DFT results

ωB97M-V//ωB97X-D3(BJ) run on gaseous AlH(NMe3), name: hydrido(trimethylamine)aluminium finished: energy of the relaxed cation relative to the cation at the neutral geometry = -0.32 eV
HSE06 on r²SCAN geometries run on amorphous In-Ga-Zn oxide (In:Ga:Zn = 1:4:1), Ga atom (bonded to 4 O at 1.83 to 1.92 Å), defect-free, quenched sample 2 (remark: such values missed their lab check; a learned potential made the glass; the sign means little, as η is near 1) finished: ⁷¹Ga NMR quadrupolar coupling parameter C_Q = -21.4 MHz
DFT-HSE06 run on beta-Si3N4 (space group P63/m), P on Si's site next to a vacancy of N, charge +1, spin 1/2, on the N site with 3 Si at a mean 1.74 Å, about C1 symmetry, nucleus: Si with 4 N at 1.73 Å, 5.89 Å from the atom with the most spin (remark: this charge is never the stable one; the isotropic part lacks core polarization) finished: ²⁹Si A-tensor principal component of least magnitude = -14.6 MHz, ²⁹Si A-tensor principal component of second-largest magnitude = -14.6 MHz, silicon-29 hyperfine interaction along the principal axis of strongest coupling = -19.3 MHz
HSE06 on r²SCAN geometries run on amorphous In-Ga-Zn-O (In:Ga:Zn = 1:3:2), O atom (neighbours Ga at 1.84 Å (which has 4 O), Ga at 1.87 Å (3 O), Zn at 2.00 Å (4 O); 2.95 Å from the defect) at an O vacancy (charge +1; the missing O was bonded to 2 Ga and 2 Zn; nearest metals Zn at 1.4 Å, Ga at 1.8 Å, Zn at 2.3 Å, Ga at 2.3 Å and Ga at 3.4 Å) (remark: a learned potential made the glass; this form is never the stable one in HSE06) finished: s-orbital spin population in the atom's PAW sphere = 0.006 electrons, p contribution to the atom's net spin in its projector augmented-wave (PAW) sphere = 0.050 electrons
PBEsol + Boltzmann transport with a constant relaxation time run on Cu3P (space group P63cm), r2SCAN structure (remark: the same calculation in r2SCAN missed its lab check on Hall coefficients for a constant mean free path; a component's sign depends on the scattering that is assumed) finished: ordinary Hall effect (OHE) coefficient in a weak a-axis magnetic field at 295 K (negative for electrons) = -6.08 ×10⁻¹⁰ m³/C, 295 K low-field ordinary Hall coefficient (B along c, electrons negative, holes positive) = 44.2 ×10⁻¹⁰ m³/C, direction-averaged initial slope dρ_H/dB of the ordinary Hall resistivity at 295 K (negative if electron-like) = 10.7 ×10⁻¹⁰ m³/C
DFT-r2SCAN run on amorphous In-Ga-Zn-O (In:Ga:Zn = 3:1:1), In atom (bonded to 5 O; 3.46 Å from the defect) at an O vacancy (charge +2; the missing O was bonded to 2 In and 1 Zn; nearest metals In at 2.6 Å, In at 2.6 Å, Zn at 2.9 Å, Ga at 3.1 Å and In at 3.5 Å) (remark: not checked against measurements; a learned potential made the glass; includes a lasting rearrangement of the glass; without the cell's charged background, about 0.2 eV higher per unit of positive charge; with the core hole its sign may differ) finished: initial-state ΔBE(In 1s) vs. the In mean in the defect-free film = 0.12 eV, In 1s binding energy shift in the initial-state approximation, relative to the same atom without the defect = -0.16 eV
B3LYP-D4/C-PCM run on Si(OH)₃-OSi(OH)₃ (SiO₂ cluster model) + F⁻ at TS1 of aqueous Si-O bond cleavage, no further explicit waters, etchant at 1 mol/L, associative path; at this point: Si-F forms finished: silicon–oxygen separation along the bond to the leaving group = 1.650 Å, imaginary frequency magnitude = 189 cm^-1, Si-F distance (forming bond) = 2.158 Å, bond angle between the attacking and departing groups = 86 degrees
HSE06 on r²SCAN geometries run on amorphous In-Ga-Zn oxide (In:Ga:Zn = 3:1:2), In atom (bonded to 6 O at 2.06 to 2.28 Å), defect-free, quenched sample 2 (remark: such values missed their lab check, which had only other elements; a learned potential made the glass) finished: ¹¹⁵In NQCC (C_Q) = 195 MHz
B2GP-PLYP-D3(BJ)//ωB97X-D3(BJ) run on gaseous BH(OiPr), name: hydrido(isopropoxo)boron (remark: not checked against measurements) finished: vertical ionization potential = 7.64 eV, AIE = 5.91 eV, adiabatic electron affinity EA_ad = -0.02 eV, anion VDE = 0.29 eV
r²SCAN ΔSCF run on diamond cubic Si (space group Fd-3m), As on Si's site, charge +1, atom: Si with 3 Si at 2.36 Å and 1 As at 2.42 Å, 2.4 Å from the defect (remark: such values missed their lab check; one k-point can split like atoms by about 0.3 eV; the frozen core may make Si's shifts 10 to 20% too large) finished: Si 2p XPS chemical shift relative to the defect-free host = 0.80 eV, initial-state term of ΔEB(Si 2p) (defective minus perfect crystal) = 0.82 eV, ΔEB(Si 2p) due to final-state effects (vs. the pristine host) = -0.02 eV
optB88-vdW//rev-vdW-DF2 run on the reaction CH3OH* → CH3* + OH* on Sc/Si-terminated ScSi(010) (axes c < a < b) (remark: not checked against measurements; the program warned about an electronic state) finished: energy of reaction with all species adsorbed separately = -2.00 eV
r²SCAN+rVV10 run on hydroxylated MgO(111), with 13.1 bridging OH per nm², C atom (in C6H6N; bonded to H and 2 C; one of 5 alike) of the adsorbed product of the step OH* + aniline → NHPh* + H2O, coverage 1.09 per nm² (remark: the product may have lower forms) finished: bonded C–H distance = 1.09 Å, C-C bond length (min) = 1.38 Å, maximum C–C bond length = 1.42 Å, height above the topmost non-hydrogen atom of the adsorbate-free surface = 2.6 Å